Compound & Space group & Method & Remark & Result \\
\hline
orthorhombic Ru₂BaO₈ & Fddd & r2SCAN meta-GGA & the magnetic order is undecided & largest local moment 0.38 μ_B; saturation magnetic polarisation Js 0.13 T; energy by which FM order is favored over the best competing order 3 meV per magnetic atom \\
trigonal CoFe₃Si₄ & P3₁ & r2SCAN meta-GGA & - & largest local moment 1.30 μ_B; saturation magnetic polarisation Js 0.42 T; Fermi-level spin polarization magnitude 46 %; energy by which FM order is favored over the best competing order 27 meV per magnetic atom \\
rhombohedral PbNiO₃ (lead nickelate) & R-3 & r²SCAN+U & - & largest local moment 1.70 μ_B; saturation magnetic polarisation Js 0.00 T; energy by which FM order is favored over the best competing order -4 meV per magnetic atom \\
orthorhombic NiKO₂ & Pmmn & r²SCAN+U & - & largest local moment 1.78 μ_B; saturation magnetic polarisation Js 0.00 T; energy by which FM order is favored over the best competing order -129 meV per magnetic atom \\
rhombohedral MoFeO₃ & R-3 & r²SCANh & - & largest local moment 3.83 μ_B; saturation magnetic polarisation Js 0.00 T \\
tetragonal Al₂CoMn & P4/mmm & r2SCAN meta-GGA & - & largest local moment 2.89 μ_B; saturation magnetic polarisation Js 0.60 T; Fermi-level spin polarization magnitude 10 %; energy by which FM order is favored over the best competing order 58 meV per magnetic atom \\
orthorhombic TiMnO₄ & Pmc2₁ & r²SCAN+U & - & largest local moment 2.66 μ_B; saturation magnetic polarisation Js 0.54 T; energy by which FM order is favored over the best competing order 1 meV per magnetic atom \\
hexagonal CoMgB₄ & P6/mmm & r2SCAN meta-GGA & - & largest local moment 1.16 μ_B; saturation magnetic polarisation Js 0.00 T; Fermi-level spin polarization magnitude 0.00 %; energy by which FM order is favored over the best competing order -39 meV per magnetic atom \\
MAX-phase GaV₂N & - & r2SCAN meta-GGA & - & largest local moment 0.81 μ_B; saturation magnetic polarisation Js 0.00 T; Fermi-level spin polarization magnitude 0.00 %; energy by which FM order is favored over the best competing order -10 meV per magnetic atom \\
orthorhombic GaFe₅ & Cmmm & r2SCAN meta-GGA & - & largest local moment 2.82 μ_B; saturation magnetic polarisation Js 2.11 T; Fermi-level spin polarization magnitude 34 %; energy by which FM order is favored over the best competing order 82 meV per magnetic atom \\
orthorhombic Mn₃WB₄ & Cmc2₁ & r2SCAN meta-GGA & - & largest local moment 2.53 μ_B; saturation magnetic polarisation Js 1.16 T; Fermi-level spin polarization magnitude 33 %; energy by which FM order is favored over the best competing order 37 meV per magnetic atom \\
tetragonal Co₄Mn₅VTi₂Ge₄ & P-42m & r2SCAN meta-GGA & - & largest local moment 3.17 μ_B; saturation magnetic polarisation Js 0.24 T; Fermi-level spin polarization magnitude 100 %; energy by which FM order is favored over the best competing order 5 meV per magnetic atom \\
orthorhombic BaN₄ & Pmmn & r2SCAN meta-GGA & - & largest local moment 0.10 μ_B; saturation magnetic polarisation Js 0.00 T; Fermi-level spin polarization magnitude 0.00 % \\
corundum-type titanium(III) oxide & R-3c & r²SCANh & - & largest local moment 0.48 μ_B; saturation magnetic polarisation Js 0.00 T \\
Nb2VMo2ReAl2 & C2 & r2SCAN meta-GGA & - & largest local moment 0.40 μ_B; saturation magnetic polarisation Js 0.03 T; Fermi-level spin polarization magnitude 35 %; energy by which FM order is favored over the best competing order 7 meV per magnetic atom \\
orthorhombic WRu₂O₆ & Pna2₁ & r²SCAN+U & - & largest local moment 0.62 μ_B; saturation magnetic polarisation Js 0.00 T; energy by which FM order is favored over the best competing order -21 meV per magnetic atom \\